First-principles data

r²SCAN with HSE06 band edges run on TiSi–InAlP2(110) interface (remark: this method failed a lab check: a barrier's change between two contacts on one III–V crystal; this method failed a lab check: a barrier's change between two nitrides or other such compounds on Si or Ge) finished: electron injection barrier = 1.02 eV, hole injection barrier = 1.21 eV
r²SCAN+rVV10 with HSE06 band edges run on CoB(210) (Pnma) contact to Pb2ZrTiO6(110) (I4mm) [perovskite (100)] (remark: this method failed a lab check: a barrier's change between two metals on one substrate) finished: electron injection barrier = 0.93 eV
r²SCAN+rVV10 with HSE06 band edges run on Sn(100) on BN(110) (zinc blende structure) finished: electron injection barrier = 2.69 eV
r²SCAN with HSE06 band edges run on Pd3B–InAlAs2(110) interface (remark: this method failed its lab check) finished: electron injection barrier = 0.58 eV, hole injection barrier = 0.78 eV
r²SCAN+rVV10 with HSE06 band edges run on NiAl(110) (Pm-3m) contact to Bi2In4S9(001) (P21/m) (remark: this method failed a lab check: a barrier's change between two metals on one substrate) finished: electron injection barrier = 0.30 eV
r²SCAN+rVV10 with HSE06 band edges run on LaPd3(100) (Pm-3m) contact to BiCuS2(001) (Pnma) (remark: this method failed a lab check: a barrier's change between two metals on one substrate) finished: electron injection barrier = -0.06 eV
r²SCAN with HSE06 band edges run on PtIn2–AlN(10-10) interface (remark: this method failed its lab check) finished: electron injection barrier = 2.74 eV, hole injection barrier = 2.87 eV
r²SCAN with HSE06 band edges run on YB12–InGaAs2(110) interface (remark: this method failed its lab check) finished: electron injection barrier = -0.22 eV